{"compound": "GaAs", "space_group": "F-43m", "system": "ordered alloy with Si on 1 of 8 As sites, neutral Ga8As7Si cell of symmetry F-43m", "method": "RPBE", "mean lattice parameter ⟨a⟩ (host-cell basis) [Å]": 5.794}
{"compound": "Si (silicon)", "space_group": "Fd-3m, no. 227", "system": "periodically ordered alloy containing 1 Zn_Si per 16 Si lattice sites, charge-neutral Si₁₅Zn cell with F-43m symmetry", "method": "DFT (PBEsol)", "mean lattice parameter ⟨a⟩ (host-cell basis) [Å]": 5.440}